Calculated properties

Compound; System; Theory; Remark; Result
uncovered (0001) face of titanium; "C atom (in C6H5CoO; bonded to H, 2 C and Co, and to Ti of the surface) of the adsorbed product of the step CoCp(CO)2 → Co(C5H5)(CO)* + CO*, θ = 0.84 nm⁻²"; r2SCAN ΔSCF on r2SCAN+rVV10 geometries; "its lab check passed, but had no case like this; the product may have lower forms"; C 1s binding energy (referenced to the Fermi level, calibrated to one measured line) 284.85 eV
bare InP(110); "C atom (in C6H18N3Sn; bonded to 3 H and N; C-N 1.48 Å; one of 2 alike) of reacted Sn(NMe2)4 (split into C6H18N3Sn (on In) and C2H6N (on P)), coverage 0.68 per nm²"; r2SCAN ΔSCF on r2SCAN+rVV10 geometries; "its lab check passed, but had no case like this; other products may be lower"; C 1s binding energy (referenced to the vacuum level of the adsorbate-free surface, calibrated to one measured line) 290.31 eV